Computed values

Within HSE, a (010)-oriented surface of PtBa$_2$Si (space group Amm2) (7.5-Å-thick slab) is found to have a calculated E$_{gap}$ of 0.0 eV.
A neutral Mg interstitial in MgCu6O8 (space group Fm-3m) (30-atom cell, from the pure elements) was studied in DFT-LDA (remark: doubtful: it includes the strain energy of another functional's geometry), where its defect formation enthalpy ΔH$_f$ equals -1.2 eV.
Within r²SCAN, the neutral $\mathrm{Al_{As}}$ defect (site 1 of 5) in ordered In$_{0.4}$Ga$_{0.2}$Al$_{0.4}$As (space group Imm2) (simulation box of 30 atoms) is found to have a mean radial displacement of the defect's first coordination shell (positive outward) of 0.072 Å and a largest displacement of a host atom of 0.122 Å.
Within WC, the neutral $\mathrm{Va_{Ba}}$ defect (next to 2 Ag and 10 Zn) in Zn$_3$AgBa$_2$ (space group Fmmm) (relative to the pure elements, supercell of 24 atoms) (remark: doubtful: it includes the strain energy of another functional's geometry) is found to have a defect formation enthalpy ΔH$_f$ of 4.4 eV.
The neutral $\mathrm{Va_{Cd}}$ defect (next to 3 Se and 1 Te) in ordered Mg$_{0.2}$Cd$_{0.8}$Se$_{0.4}$Te$_{0.6}$ (space group Cm) (simulation box of 30 atoms) was studied in TASK (remark: doubtful: the moment doesn't fit the electron count, so bands are partly filled on this k-mesh), where its calculated largest E$_g$ near the Fermi energy equals 2.104 eV and its calculated electronic gap between occupied and empty levels equals 0.000 eV.
A (110)-oriented surface of Cu$_2$Ni$_3$Co (space group P4mm) (7.0-Å-thick slab) was studied in HSE (remark: doubtful: the cells may be in different spin or electronic states, so their differences needn't come from the stated change), where its highest spin moment of any atom equals 2.172 μ_B.
A (11$\bar{2}$0)-oriented surface of Ni$_4$Co$_3$Fe (space group R3m) (4.9-Å-thick slab) was studied in r²SCAN, where its WF equals 4.4 eV.
Within r²SCAN, a (101)-oriented surface of Ag$_5$HfMg$_4$ (space group P4/mmm) (12.5-Å-thick slab) is found to have a surface energy σ of 1.3 J m⁻².
Within GGA-PBEsol, CoRu$_5$ (space group P$\bar{3}$m1) is found to have a unit cell dimension a of 2.672 Å and a c-axis lattice parameter of 25.01 Å.
Within HSE, a (100)-oriented surface of In$_3$TiZr$_4$ (space group I4/mmm) (10.8-Å-thick slab) is found to have a calculated E$_{gap}$ of 0.0 eV.
Within GGA-PBEsol, the $\mathrm{Mo_{Fe}}$ defect (next to 8 Fe) in Fe$_9$Mn$_7$ (space group Pm$\bar{3}$m) (1 out of 18) is found to have a DOS within ~0.4 eV of E$_F$ of 1.270 states/eV per atom, a spin polarisation near the Fermi level of 54.09 %, a net μ$_{spin}$ per cell of 49 μ_B and a highest spin moment of any atom of 2.234 μ_B.
Within HSE, a (100)-oriented surface of CrNa$_2$KO$_4$ (space group I$\bar{4}$2m) (11.5-Å-thick slab) is found to have a calculated E$_{gap}$ of 2.0 eV.
W$_2$VGe$_3$Si$_3$ (space group I4mm) was studied in MACE-MPA-0 (machine-learned potential), where its G$_{VRH}$ equals 130.9 GPa, its E$_{VRH}$ equals 318.6 GPa, its C$_{11}$ equals 344.1 GPa, its C$_{12}$ equals 130.4 GPa, its C$_{13}$ equals 91.50 GPa and its C$_{33}$ equals 374.5 GPa.
Within r²SCAN, the (100) surface of Cd4ZnS5 (space group Imm2) (8.1 Å film) is found to have a surface energy σ of 0.4 J m⁻².
Br substituting for As in chalcopyrite ZnGeAs2 (space group I-42d) (1 in 16) was studied in r²SCAN, where its unit cell dimension a equals 5.691 Å, its c-axis lattice parameter equals 11.36 Å, its average bond length at the dopant site (4 nearest neighbors) equals 2.767 Å and its change in cell volume per atom equals 2.022 %.
Within r²SCAN, the $\mathrm{In_{Mg}}$ defect in ordered BaMg$_{1.5}$Zn$_{0.5}$ (space group R$\bar{3}$m) (1 out of 12) is found to have a substitutional energy of -1.0 eV.
The neutral $\mathrm{In_{Sb}}$ defect in In$_3$SbSe$_2$ (space group I4/mmm) (simulation box of 30 atoms) was studied in HSE, where its DOS within ~0.4 eV of E$_F$ equals 0.266 states/eV per atom.
α-PbO2 (space group Pbcn) was studied in r²SCAN, where its heat of formation equals -1.0 eV/atom. As measured, it has a formation enthalpy of -63.2 kcal/mol (α, 298 K).
Within r2SCAN+rVV10, the $\mathrm{S_{Si}}$ defect in C40 chromium disilicide (space group P6$_2$22) (1 out of 18) (remark: doubtful: it includes the strain energy of another functional's geometry) is found to have a substitutional energy of 2.7 eV.
Within HSE, the $\mathrm{Pb_{Si}}$ defect (site 5 of 8) in ordered Si$_{0.5}$Ge$_{0.1875}$Sn$_{0.3125}$ (space group P1) (1 out of 16) (remark: doubtful: it includes the strain energy of another functional's geometry) is found to have a substitutional energy of 0.9 eV.
Within HSE, the $\mathrm{Sn_{Mg}}$ defect in CuYMg (space group C2/m) (1 out of 12) is found to have a DOS within ~0.4 eV of E$_F$ of 0.571 states/eV per atom.
Mg6YAg4 (space group P-6m2) was studied in SCAN, where its DOS within ~0.4 eV of E$_F$ equals 0.407 states/eV per atom.
The (010) surface of Sr2ZnNBi (space group P21/m) (8.4 Å film) was studied in SCAN+rVV10, where its calculated lowest direct bandgap equals 0.794 eV.
The neutral $\mathrm{Va_{Si}}$ defect (site 4 of 6) in SnSi$_3$C (space group Cm) (relative to the pure elements, supercell of 30 atoms) was studied in DFT-LDA (remark: doubtful: this method may have relaxed the cell to another structure than the given one), where its defect formation enthalpy ΔH$_f$ equals -1.0 eV.
Within DFT-LDA, the neutral $\mathrm{Va_{N}}$ defect (site 3 of 3) in Zr$_4$N$_3$ (space group R3m) (simulation box of 28 atoms) is found to have a DOS within ~0.4 eV of E$_F$ of 0.504 states/eV per atom.
ScIn$_2$LaO$_6$ (space group P1) was studied in HSE, where its mixing enthalpy with respect to R$\bar{3}$ In$_3$ScO$_6$ and R$\bar{3}$ La$_3$ScO$_6$ equals 40.04 meV per atom.
Within HSE, the $\mathrm{Sc_{Ti}}$ defect in Mo$_3$Ti (space group Fm$\bar{3}$m) (1 out of 8) is found to have a substitutional energy of 1.3 eV.
A (11$\bar{2}$0)-oriented surface of BiCuAuIn (space group P3m1) (4.3-Å-thick slab) was studied in MS-PBEl, where its WF equals 4.4 eV.
A (110)-oriented surface of Ag$_2$Au$_6$Ge (space group Cmmm) (13.8-Å-thick slab) was studied in PET-MAD-S 1.6 (machine-learned potential), where its surface energy σ equals 0.9 J m⁻².
Within HSE03, a (100)-oriented surface of ordered Cd$_{0.2}$Zn$_{0.8}$O (space group I$\bar{4}$) (14.7-Å-thick slab) is found to have a conduction band minimum below the vacuum level of 4.7 eV.
Within r²SCAN, VTl$_2$Cl$_6$ (space group Fm$\bar{3}$m) is found to have a V/N of 26 Å³ per atom.
Sn$_2$HfIn$_4$O$_{12}$ (space group P1) was studied in DSH, where its calculated E$_{gap}$ equals 4.2 eV.